Computed values

Crystal	Space group	System	Functional	Remark	Result
amorphous SiO2 with 4.1 OH/nm²	-	(1,3-cyclohexadiene)(p-cymene)ruthenium adsorbed, surface cell area 1.45 nm²	transition-state theory on ωB97M-V//r²SCAN+rVV10	not checked against measurements; one patch of a glass that a learned potential made; the slab has a lower form	Arrhenius E_a for molecular desorption at 250 °C 1.27 eV; lg(k_des/s⁻¹), molecular desorption, T = 150 °C 3.8; lg(k_des/s⁻¹), molecular desorption, T = 250 °C 6.8; lg(k_des/s⁻¹), molecular desorption, T = 350 °C 8.7; lg(k_des/s⁻¹), molecular desorption, T = 450 °C 10.1
non-polar orthorhombic (Pbcn) HfO2 with Al on 12.5% of the cation sites and compensating vacancies on 3.12% of the O sites, with the dopants clustered on neighbouring sites	-	stress-free, Hf28Al4O62 cell	HSE06 on r²SCAN+rVV10 geometries	not checked against measurements	ΔE relative to the polar Pca2_1 phase -14.5 meV per formula unit
electron-impact dissociative attachment of OsS3 gas forming OsS2 and S⁻	-	-	r²SCAN-D4//ωB97X-D3(BJ)	not checked against measurements	thermodynamic threshold energy at 0 K 2.94 eV
amorphous Al2O3 (7.2 F nm⁻²)	-	reaction Al* + 3 F* + H(Me2amd)(g) → Al vacancy + AlF2(Me2amd)(g) + HF(g) (Me2amd = N,N'-dimethylacetamidinate) at a top Al atom (originally bonded to 2 O and 2 F), 1.11 nm² supercell	HSE06-D3(BJ)//r²SCAN+rVV10	r2SCAN+rVV10 missed its lab check on which materials etch; one patch of a glass that a learned potential made; the surface is metastable, as it has a lower form	net reaction energy per atom removed 2.73 eV
the reaction MoHCp(CO)3(g) + 1/12 (CH3)3CNH2(g) → Mo(s) + 5/3 CH2CHCCH(g) + 1/12 CH3CN(g) + 3/2 CO2(g)	-	-	CCSD(T) with measured sublimation enthalpies	-	ΔH_298K for the reaction 2.58 eV
bare monoclinic HfO2(-111)	-	etch step CH2F2(g) → CH2F (on 1 Hf and 1 O) + F (on 1 Hf) (CH2F2 breaking its C-F bond), 1.31 nm² cell	transition-state theory on rev-vdW-DF2//r²SCAN+rVV10	not checked against measurements	log10 of the reaction rate per free site (s⁻¹) from the gas at 1 Torr and 25 °C -8.2; log10 of the reaction rate per free site (s⁻¹) from the gas at 1 Torr and 250 °C -4.1; log10 of the reaction rate per free site (s⁻¹) from the gas at 1 Torr and 600 °C -1.7; base-10 logarithm of the forward rate constant in s⁻¹ at 25 °C, with the adsorbed state as the initial state -6.3; base-10 logarithm of the forward rate constant in s⁻¹ at 250 °C, with the adsorbed state as the initial state 1.9; base-10 logarithm of the forward rate constant in s⁻¹ at 600 °C, with the adsorbed state as the initial state 6.4
gas-phase electron-impact dissociative ionization e + PO(OH) → PO⁺ + OH + 2e	-	-	ωB97M-V//ωB97X-D3(BJ)	not checked against measurements	thermodynamic threshold energy at 0 K 13.10 eV
(0001) face of bare ruthenium	-	ordered monolayer of the alkyne C8H6 (R-C≡CH → RCC* + ½ H2, R = phenyl), 4.54 molecules per square nanometre, with 2 in the computational cell	optB88-vdW on rev-vdW-DF2 geometries	this kind of calculation missed its lab check; such changes were mostly too negative; noisy by about 0.05 eV	work function shift ΔΦ on coating -1.24 eV
β-Si3N4(0001) with 6.0 OH/nm² and 6.0 NH/nm²	-	reaction O-[C4H12NSi]* + Hf(NMe2)4 → O-Hf(NMe2)3* + [C4H12NSi]NMe2 (Hf(NMe2)4 = tetrakis(dimethylamido)hafnium) at a full inhibitor layer of bis(dimethylamino)dimethylsilane (bound by SiMe2(NMe2)2 + H* → SiC4H12N* + C2H7N; 2.0 per nm²), surface cell area 1.50 nm², p = 10 Pa	transition-state theory on optB88-vdW//r²SCAN+rVV10	not checked against measurements; from a constrained structure, not a true saddle; the slab has a lower form; with estimated vibrations	base-10 logarithm of the unimolecular rate constant from the adsorbed state in s⁻¹ at 250 °C -23.1
MgIn3	Pm-3m, no. 221	relaxed using the r2SCAN functional	LAK	-	resistivity–mean free path product, constant-λ approximation 9.45 ×10⁻¹⁶ Ω m²
InGaZnO4 (amorphous)	-	Zn atom (neighbours O at 1.91, 1.93, 2.09, 2.14 and 2.35 Å; nearest metal In at 2.96 Å; 2.59 Å from the defect) at interstitial H (charge +1; as a hydroxyl; nearest metals Zn at 2.4 Å, Zn at 2.5 Å, Zn at 2.6 Å, In at 2.7 Å and Zn at 2.9 Å)	r²SCAN ΔSCF	not checked against measurements; a learned potential made the glass; includes a lasting rearrangement of the glass; without the cell's charged background, about 0.2 eV higher per unit of positive charge	E_B(Zn 2p) − ⟨E_B(Zn 2p, defect-free film)⟩ -0.36 eV
gas-phase dissociative attachment (e + Si(OSiH3) → SiH3O + Si⁻)	-	-	PBE0-D3(BJ)//ωB97X-D3(BJ)	not checked against measurements	thermodynamic threshold energy at 0 K 3.62 eV
amorphous In-Ga-Zn-O (In:Ga:Zn = 5:1:6)	-	12 O atoms (those within 4 Å of the defect) at interstitial H (charge -1; as H on metal; nearest metals Zn at 1.7 Å, Zn at 1.8 Å, In at 2.6 Å, In at 2.9 Å and Ga at 3.0 Å)	r²SCAN	not checked against measurements; a learned potential made the glass; usually not the lowest form at this charge; without the cell's charged background, about 0.2 eV higher per unit of positive charge	mean O 1s binding energy shift in the initial-state approximation, relative to the same atoms without the defect -0.09 eV
gas-phase conversion of Al(CH3)2Cl to Al(CH3O)(CH3)2 via protonolysis by CH3OH with release of HCl	-	-	PBE0-D3(BJ)//ωB97X-D3(BJ)	-	ΔH_r(T = 298 K) 33.5 kJ/mol
RhAl	Pm-3m, no. 221	freestanding 4-nm-thick (110)-oriented thin film, 19 ML, T = 300 K, I ∥ [001]	PBEsol + non-self-consistent spin-orbit coupling on rescaled r²SCAN geometries	not checked against measurements	ballistic conductance per unit width at E − E_F = -0.2 eV 22.2 G₀/nm; ballistic conductance per unit width at E − E_F = -0.1 eV 23.6 G₀/nm; ballistic conductance per unit width at E − E_F = +0.1 eV 26.4 G₀/nm; ballistic conductance per unit width at E − E_F = +0.2 eV 30.3 G₀/nm
RuAl	Pm-3m, no. 221	B bound to the Al vacancy, B with 8 Ru and 6 Al neighbors	RPBE on rescaled r²SCAN geometries	not checked against measurements; the lone vacancy reconstructs, with one Ru atom moved from its own site to a site of Al	E_b of interstitial B to the vacancy (no ZPE, E_b > 0 for attraction) 2.34 eV; trapping energy of interstitial boron at the vacancy (positive if trapping is favourable, including r2SCAN zero-point energy) 2.43 eV
clean Si(100)-p(2×2) asymmetric-dimer surface after addition of 10.2 Cl/nm²	-	one impact of a neutral 25 eV Ar atom, incident along the normal, aimed at a point 0.1 Å from the middle of the widest gap between the top atoms, on a line that passes 0.29 Å from Cl 1.1 Å below the top and 0.60 Å from Si 3.0 Å below the top, slab at 0 K, depths below the host's highest atom, negative above it	r²SCAN molecular dynamics	one trajectory, not a mean	shortest projectile–atom distance in the 1.2 fs snapshot 3.66 Å; shortest projectile–atom distance in the 7.1 fs snapshot 3.01 Å; shortest projectile–atom distance in the 13.1 fs snapshot 2.37 Å; shortest projectile–atom distance in the 19.4 fs snapshot 1.80 Å; shortest projectile–atom distance in the 24.2 fs snapshot 1.60 Å; shortest projectile–atom distance in the 34.3 fs snapshot 2.19 Å
Cl2 on Ge(100)-(2×1) with each dimer atom capped by a single H	-	adsorbed without dissociation, 0.78/nm²	HSE06-D3//r²SCAN+rVV10	not checked against measurements; at best metastable, as a reacted form is lower in r2SCAN+rVV10	E_slab+ads − E_slab − E_ads,free -0.30 eV
bare copper(111)	-	reaction Hf(MeCp)2Me(OMe) → Hf(MeCp)2(OMe)* + Me* (Hf(MeCp)2Me(OMe) = methoxo(methyl)bis(methylcyclopentadienyl)hafnium) at a full inhibitor layer of acetic acid (bound by AcOH → C2H3O2* + ½ H2; 6.7 per nm²), surface cell area 1.48 nm², p = 10 Pa	transition-state theory on optB88-vdW//r²SCAN+rVV10	not checked against measurements; a higher saddle may lie on the way; a lower path may exist; an unconfirmed saddle; its electronic state is in doubt; the inhibitors move aside, over an unknown barrier; with estimated vibrations	base-10 logarithm of the unimolecular rate constant from the adsorbed state in s⁻¹ at 250 °C -13.8
Ni(acac) adsorbed on Ni/Si-terminated NiSi(010) (axes b < a < c)	-	acac: acetylacetonate	rev-vdW-DF2	this method missed its lab check	E_form using solid Ni and CH4, H2O and H2 gases as references 3.43 eV
gas-phase dissociative electron attachment e⁻ + Rh(cod) → Rh⁻ + cod	-	cod: 1,5-cyclooctadiene	ωB97M-V//ωB97X-D3(BJ)	not checked against measurements; an atom's spin-orbit lowering may be too small	thermodynamic threshold energy at 0 K 1.74 eV
amorphous Ga-Zn oxide (Ga:Zn = 1:5)	-	Zn atom (neighbours O at 1.90, 1.98 and 2.00 Å; nearest metal Ga at 2.68 Å; 1.94 Å from the defect) at an O vacancy (charge +1; the missing O was bonded to 1 Ga and 3 Zn; nearest metals Ga at 1.5 Å, Zn at 1.9 Å, Zn at 2.2 Å, Zn at 2.3 Å and Zn at 3.4 Å)	r²SCAN	a learned potential made the glass; this form is never the stable one in HSE06	s contribution to the local spin moment in the PAW sphere 0.032 electrons; spin-up minus spin-down p occupancy of the atom's PAW sphere 0.049 electrons; d-orbital spin population in the atom's PAW sphere 0.015 electrons
the gas-phase reaction TiF4(OH2) → TiF4 + H2O	-	-	a collision-limit estimate on PBE0-D3(BJ)	not checked against measurements	log10 of the upper-bound first-order rate constant (s⁻¹) in the high-pressure limit at 200 °C 11.4; log10 of the upper-bound first-order rate constant (s⁻¹) in the high-pressure limit at 300 °C 12.1; log10 of the upper-bound first-order rate constant (s⁻¹) in the high-pressure limit at 400 °C 12.7
W substituted at the Ni position in non-crystalline Ni60Nb40	-	site average	r²SCAN	not checked against measurements; a learned potential made the glass; only 2 sites gave a value	substitutional formation energy referenced to bulk W and bulk Ni 1.34 eV